DFT results

Task: estimate the PBEsol result for the (10-10) surface plane of TaSiC2 [P6_3mc] (13.9 Å film).
Answer: work function Φ 4.81 eV

Task: estimate the PET-OMat-S (machine-learned potential) result for Ca3Ag2AuPSb2 [Pm].
Answer: E_form -0.72 eV/atom

Task: estimate the PBEsol result for the neutral N vacancy (V(N)) (site 3 of 8) in GaAlN2 [Pm] (32-atom cell).
Answer: average displacement of first-nearest-neighbor atoms away from the defect site -0.074 Å and maximum atomic displacement in the host lattice 0.091 Å

Q: What does PBEsol give for Ag5Cl3IBr [Imm2]?
A: The E_form is -0.38 eV/atom.